DFT results

- α-Al2O3 in R-3c, hafnium–calcium defect pair (Hf_{Al}–Ca_{Al}), charge -1, spin 1/2, about C3 symmetry, nucleus: O with 4 Al at 1.86 to 1.98 Å, 3.41 Å from the atom with the most spin, mean of 3 alike: PBEsol on HSE06 geometries ¹⁷O A_iso -17.1 MHz, A_dip(¹⁷O) (A∥ = A_iso + 2A_dip) -0.82 MHz, ¹⁷O nuclear quadrupole coupling e²Qq/h 2.10 MHz, ∫(ρ↑ − ρ↓) dV over the atom's Voronoi cell 0.019 electrons
- tetragonal (P42/nmc) HfO2 with Sc on 3.12% of the cation sites and H on 1.56% of the anion sites, stress-free, one quasi-random Hf31ScO63H cell: HSE06 on r2SCAN+rVV10 geometries (remark: the same calculation in r2SCAN+rVV10 missed its lab check) total energy relative to the ferroelectric orthorhombic phase (Pca21) 74.3 meV per formula unit
- otherwise pristine GaAs(001)-(2×4)β2, reaction AsHC(CH3)3* → AsH* + H* + CH2C(CH3)2(g) (β-hydride elimination; the group's β H atom goes to a surface Ga atom that is two bonds from its site) at a threefold atom at the trench's edge and the dimer atom that it bears (Ga-AsHC(CH3)3 and As-H), lateral cell area of 2.55 nm²: HSE06-D3(BJ)//r2SCAN+rVV10 (remark: not checked against measurements; the reference surface relaxed to a lower form) reaction energy ΔE_r to the isolated products 2.17 eV, ΔE_rxn (adsorbed products, before desorption) 1.59 eV, product desorption energy 0.58 eV
- LiF (lithium fluoride) in Fm-3m, mode I cleavage on (211), cleavage across an interplanar gap of 0.81 Å, exposing Li and F atoms on each side: HSE06 on r2SCAN geometries (remark: not checked against measurements; the clean faces are a reconstruction, which may need heat to form) relaxed work of separation W_sep in the 1×1 surface cell (both surfaces combined) 1.727 J m⁻²
- Sn adatom on Pt(111): DFT-PBEsol (remark: the same calculation in r2SCAN+rVV10 missed its lab check on barriers) lowest-barrier direction's hop activation energy 0.177 eV
- shorted thin-film capacitor of wurtzite-structured Al0.67Sc0.33N(0001) with Ti-terminated TiN(111) as top and bottom electrodes, 8 cation planes thick, ordered alloy with zigzag chains of the rarer cation, rock-salt TiN strained to fit the film, single domain, with Y in place of all the outermost cations at its top interface, polarized away from the top interface, at the interface that the polarization points away from: r2SCAN+rVV10 (remark: not checked against measurements; the electrode is strained by up to 5.6%; the film reconstructed here) density of atomic contacts across the interface between film-side N and electrode-side Ti 25.3 per nm², minimum N(film)–Ti(electrode) interatomic distance d_min 1.89 Å, mean contact distance d(N_film–Ti_electrode) 2.11 Å, density of atomic contacts across the interface between film-side Y and electrode-side Ti 43.4 per nm², minimum Y(film)–Ti(electrode) interatomic distance d_min 2.99 Å, mean contact distance d(Y_film–Ti_electrode) 3.51 Å
- the aqueous equilibrium [Fe(C2H3O2)(H2O)5]⁺ ⇌ [Fe(C2H3O2)(OH)(H2O)4] + H⁺, ligand, in any protonation state: acetate: PBE0-D3(BJ)/SMD//B3LYP-D4 with 12 explicit outer waters (remark: the same calculation in ωB97M-V/SMD missed its lab check; the method's mean absolute error on like measurements is 2.2 log units; a structure keeps a stray imaginary mode) pKa (25 °C) 8.1
- one Ir atom filling a monovacancy 1.5 Å beneath the W(100) surface: r2SCAN+rVV10 on rescaled rev-vdW-DF2 geometries (remark: the same calculation in rev-vdW-DF2 missed its lab check on pure metals) substitution energy E_sub (Ir on the W site, elemental solid reference states) 0.43 eV, ΔE_seg (this site minus the equivalent site at 4.6 Å depth) -0.11 eV
- ordered Ga0.75Al0.25P in P-43m, platinum-on-gallium substitution (Pt_{Ga}), ordered compound, μ_i set to the pure elements: r2SCAN with HSE06 band edges (remark: not checked against measurements) E_form (E_F at midgap) 1.94 eV, favored charge state for the Fermi level at the gap center 0.00 e
- α-cristobalite SiO2(101) surface with 4.9 single silanol groups/nm², reaction O-AlMe(OiPr)* + N2O → O-Al(OMe)(OiPr)* + N2 (oxidant's insertion; following O-H* + AlMe2(OiPr) → O-AlMe(OiPr)* + CH4; the grafted Al is bonded to one O and one OH of the surface), lateral cell size 1.63 nm²: r2SCAN+rVV10 (remark: not checked against measurements) activation energy E_a measured from the adsorbed state 1.76 eV, saddle-point energy relative to the reactant asymptote 1.46 eV, reverse activation energy relative to the adsorbed products 4.71 eV, largest energy rise from any state to any later state along the reaction coordinate, including product desorption 1.76 eV
- gas-phase ion-pair formation e⁻ + Ta(NtBu)(NMe2) → Ta(NtBu)⁻ + NMe2⁺ (rearranged) + e⁻: B2GP-PLYP-D3(BJ)//ωB97X-D3(BJ) (remark: not checked against measurements; spin-contaminated) thermodynamic threshold energy at 0 K 9.36 eV
- O2(ads) → 2 O(ads) on Cp-covered Rh(211) (1.7 Cp nm⁻²), lateral cell area: 1.78 nm²: rev-vdW-DF2 (remark: this method missed its lab check on clean surfaces' barriers; the search may have missed a lower arrangement of the layer) activation barrier for the back reaction starting from separately adsorbed products 2.63 eV
- SiC (polytype 3C, space group F-43m, dopant V, Si-site dopant occupancy 6.25%, concentration 3.0×10²¹ cm⁻³), neutral dopants in a periodic supercell, lattice constants fixed at the undoped r2SCAN values, -42m site symmetry, without SOC: TASK on r2SCAN geometries (remark: not checked against measurements; another form is close in energy, and other methods may prefer it) mean energy of the 2nd-lowest spin-majority V d-like level in the CB above the VB edge 4.33 eV, bottom of the second-lowest V d level in the conduction band in the majority-spin channel, referenced to the valence band maximum 3.99 eV, E_top(second-lowest V d level, majority spin, in CB) − E_VBM 4.84 eV, occupation of the second-lowest majority-spin V d level in the CB 0.0 %, second-lowest majority-spin V d conduction-band level weight on V 47 %
- the reaction CH2CH(CH2)NC(CH3)NC(CH2)CH2* → CH3CNCH(CH2)CH2* + CH2C(CH2)N* on Al-terminated NiAl(100): harmonic transition-state theory on optB88-vdW//rev-vdW-DF2 (remark: the same calculation in rev-vdW-DF2 missed its lab check on barriers) base-10 logarithm of the forward reaction rate constant in s⁻¹ at 200 °C 3.6, base-10 logarithm of the forward reaction rate constant in s⁻¹ at 300 °C 5.2, base-10 logarithm of the forward reaction rate constant in s⁻¹ at 400 °C 6.3, common logarithm of the rate constant of the back reaction in s⁻¹ per site, at 300 °C and unit coverages -3.4
- P at a subsurface interstitial site of Ru(10-11), most stable subsurface site at depths of 2.15 to 4.3 Å, 1.5 P per nm²: rev-vdW-DF2 (remark: metastable, as a structure with a displaced host atom lies over 1 eV lower) lowest of the three vibrational frequencies of P (host atoms fixed) 443 cm⁻¹, P local vibrational mode (LVM) frequency, middle of three, host frozen 470 cm⁻¹, P vibrational frequency (highest of three modes, frozen lattice) 511 cm⁻¹
- ordered In0.25Al0.75As in P-43m, chromium-on-indium substitution (Cr_{In}), ordered alloy: DFT-HSE06 shortest Cr–As bond length, q = -2 2.53 Å, chromium displacement from the lattice site in the -2 charge state 0.00 Å
- ZrSi2 (zirconium silicide) in Cmcm, B bound to the Zr vacancy: PBEsol on rescaled r2SCAN geometries (remark: not checked against measurements) log10 of the vacancy concentration per host atom required to trap 50% of the B at 100 °C -22.0, log10 of the vacancy concentration per host atom required to trap 50% of the B at 400 °C -12.7, log10 of the vacancy concentration per host atom required to trap 50% of the B at 800 °C -8.3
- amorphous In-Ga oxide (In:Ga = 1:2), O atom (bonded to 1 In and 3 Ga; 3.52 Å from the defect) at an O vacancy (charge 0; the missing O was bonded to 2 Ga; nearest metals Ga at 1.6 Å, Ga at 1.7 Å, Ga at 2.6 Å, In at 3.3 Å and In at 3.5 Å): DFT-r2SCAN (remark: not checked against measurements; a learned potential made the glass; with the core hole its sign may differ) initial-state O 1s core-level shift (CLS) from the mean O binding energy in the defect-free film 0.57 eV, initial-state O 1s core-level binding energy shift relative to the same atom in the defect-free structure -0.14 eV
- clean (110) GaP, reaction As (adatom) + P (top layer) → As (top layer) + P (adatom) (incorporation of an adatom), lateral cell size 1.25 nm²: r2SCAN+rVV10 change in the cell's outward dipole (with As in the top layer, and the P atom that it displaced as an adatom nearby, from the slab with As as an adatom) -0.03 e Å
- conversion of HOCl and GeH(OH)(SiH3)2 to HCl and GeH(OH)(SiH3)(OSiH3) in an aqueous medium, undissociated species, c = 1 mol/L, pure H2O as implicit solvent only: ωB97M-V/C-PCM//B3LYP-D4 (remark: checked against only a few measurements) free-energy change ΔG from reactants to products at 25 °C -364.5 kJ/mol
- amorphous 3:2:1 indium-gallium-zinc oxide, Zn atom (bonded to 4 O; 3.99 Å from the defect) at an O vacancy holding one H (charge -1; as H on metal; the missing O was bonded to 2 In, 1 Ga and 1 Zn; nearest metals Ga at 1.9 Å, Zn at 2.1 Å, In at 2.2 Å, In at 2.4 Å and In at 3.6 Å): DFT-r2SCAN (remark: such values missed their lab check; a learned potential made the glass; it may ionize in a larger cell; metals trap two of the electrons, and in HSE06 such forms are almost never as stable as charge +1) ⁶⁷Zn quadrupole coupling C_Q (eQV_zz/h) 22.6 MHz, quadrupolar asymmetry parameter η_Q 0.10
- clean InN(0001) 2x2, In adatom model, reaction N2H4(g) → N2H3* + H* (dissociative adsorption; N2H3 goes to the In rest atom and H to the In adatom) at an adatom and the nearest rest atom (bare In and bare In), lateral cell area of 1.30 nm²: r2SCAN+rVV10 (remark: its electronic state is in doubt) R(N-In) in the transition-state geometry, new bond 2.20 Å, R(H-In) in the transition-state geometry, new bond 2.28 Å, transition-state interatomic distance of the N–H bond broken in the reaction 1.63 Å, lower bound on the TS imaginary frequency 1096 cm⁻¹
- MgZnO2 (Pmc21) with 6.25% of the Mg sites occupied by Ge (1.3×10²¹ cm⁻³), ordered alloy, periodic array of neutral dopants, at the undoped r2SCAN lattice, site symmetry m: DFT-r2SCAN (remark: not checked against measurements) mean nearest-neighbour distance of germanium 2.155 Å, shortest bond length around Ge 1.939 Å, longest first-neighbour distance around the germanium atom 2.797 Å, Ge off-center displacement 0.08 Å, average bond length of the replaced host atom before doping 1.964 Å
- reactant complex of the gas-phase reaction Ru(C2H5)Cp(CO)2 + SiCl(OSiH3)3 → Ru(C2H5)Cl(CO)2 + Si(OSiH3)3(cyclo[CHCHCHCHCH]), singlet; second reactant: a molecular model of a chloride; surface modeled: silica: PBE0-D3(BJ)//ωB97X-D3(BJ) (remark: not checked against measurements) 298 K enthalpy referenced to the isolated reactants -24.1 kJ/mol
- amorphous 1:3:2 indium-gallium-zinc oxide, O atom (neighbours Ga at 1.88 Å (which has 4 O), Ga at 1.96 Å (5 O), In at 2.20 Å (5 O), Zn at 2.37 Å (5 O)), pristine, quenched model 5, 1 eV broadening, energies calibrated against the measured ZnO peak: r2SCAN with a full core hole (remark: not checked against measurements; a learned potential made the glass) absolute height of the 1st of 3 peaks in the oxygen K-edge absorption spectrum 1.12 Mb, O K-edge absorption cross section at the 2nd of 3 peaks 0.84 Mb, O K-edge NEXAFS cross section at the 3rd of 3 maxima 0.75 Mb
- monoclinic ZrO2 in P21/c, yttrium–germanium defect pair (Y_{Zr}–Ge_{Zr}), lowest-energy configuration for each charge state: DFT-r2SCAN (remark: the pair may not be bound; its two charges lie on unlike sites or axes; not checked against measurements) (-/3-) CTL above the VBM 3.29 eV, pressure derivative of the (-1/-3) level position above the valence-band maximum 47 meV/GPa, linear pressure coefficient of E_CBM − ε(-1/-3) -46 meV/GPa
- IrSi (iridium silicide) in Pnma, Sb_{i} migration, lattice parameters b < a < c: PBEsol on r2SCAN geometries (remark: not checked against measurements) migration energy along [010] 2.71 eV, migration energy for three-dimensional diffusion 3.00 eV, highest saddle-point energy along the Sb diffusion path relative to bulk Sb 5.81 eV
- reaction Al(C2H5)Cl2* → AlCl2* + C2H5* on Al/Cu-terminated η2-CuAl(001) (axes b < c < a): harmonic transition-state theory on r2SCAN+rVV10//rev-vdW-DF2 (remark: the same calculation in rev-vdW-DF2 missed its lab check on barriers) base-10 logarithm of the forward reaction rate constant in s⁻¹ at 200 °C 5.6, base-10 logarithm of the forward reaction rate constant in s⁻¹ at 300 °C 6.8, base-10 logarithm of the forward reaction rate constant in s⁻¹ at 400 °C 7.6, common logarithm of the rate constant of the back reaction in s⁻¹ per site, at 300 °C and unit coverages 9.7, log10 of the reaction probability per incident gas molecule at 300 °C 0.0
- α-quartz GeO2, germanium monovacancy (V_{Ge}), spin state with total moment 0 μB for defect charge 0 and 1 μB for defect charge -1, metastable form of the defect at charge -1: DD-r2SCAN (remark: one charge is never the lowest (negative U)) (0/-) CTL above the VBM 6.47 eV, (0/-) CTL below the CBM 1.36 eV
- Al3Ti in I4/mmm, free-standing 3.21 nm thick (001) film, D022 structure, 15 atomic layers, both faces Al-terminated, 300 K, current along [010], by projection on atomic spheres: DFT-r2SCAN proportion of the total ballistic conductance G_bal in atomic plane 1 from the top (a plane of aluminum) 1.3 %, G_layer/G_total (ballistic, layer 2 from the top, Al/Ti) 10.8 %, proportion of the total ballistic conductance G_bal in atomic plane 3 from the top (a plane of aluminum) 0.9 %, G_layer/G_total (ballistic, layer 4 from the top, Al/Ti) 13.0 %, proportion of the total ballistic conductance G_bal in atomic plane 5 from the top (a plane of aluminum) 1.4 %, G_layer/G_total (ballistic, layer 6 from the top, Al/Ti) 13.7 %
- bare Al(111), band of the rock of CH3 bonded to N (the 3rd highest in wavenumber of 3 such; one mode per cell) at the reacting site after the step SiMe3* → SiMe2* + Me* (earlier: SiMe3(NMe2) dissociates at its bond to NMe2), 1.1 nm² cell: rev-vdW-DF2 (remark: not checked against measurements; the product may have lower forms) per-cell infrared absorption intensity for light polarized normal to the surface 0.0 km/mol
- amorphous 1:4:1 indium-gallium-zinc oxide, Ga atom (bonded to 4 O at 1.81 to 1.86 Å), pristine structure from quench run 8: DFT-r2SCAN (remark: such values missed their lab check; a learned potential made the glass) C_Q(⁷¹Ga) 17.9 MHz, quadrupolar asymmetry parameter η_Q 0.86